Computed values

Task: estimate the DFT-PBEsol result for Hf4BC3 (space group Pm-3m) (+2.4% uniaxial strain along [111]).
Answer: N(E) within ~0.2 eV of EF 0.265 states/eV per atom, E(ε) − E(0) 7.922 meV atom⁻¹ and uniaxial stress σ (positive in tension) 8.578 GPa